First-principles data

According to PBEsol on HSE06 geometries, Zr on Al's site next to Zr on Al's site in wurtzite AlN in P63mc (charge -1, spin 1/2, about Cs symmetry, nucleus: Al with 4 N at 1.80 to 1.92 Å, 3.2 Å from the atom with the most spin, mean of 2 alike) (remark: the isotropic part lacks core polarization) has a ²⁷Al isotropic hyperfine coupling constant of 22.3 MHz and a ²⁷Al anisotropic hyperfine constant b (A∥ = a + 2b) of 1.39 MHz.

At the hybrid DFT (HSE06) level, substitutional Si on the Al site complexed with substitutional Ge on the Al site in alpha-Al$_{2}$O$_{3}$ in R-3c (charge +1, spin 1/2, about C1 symmetry, nucleus: Al with 6 O at 1.84 to 2.00 Å, 3.43 Å from the atom with the most spin) (remark: this charge is never the stable one; the isotropic part lacks core polarization) shows a ²⁷Al isotropic hyperfine coupling constant of 7.21 MHz and a ²⁷Al anisotropic hyperfine constant b (A∥ = a + 2b) of 0.96 MHz.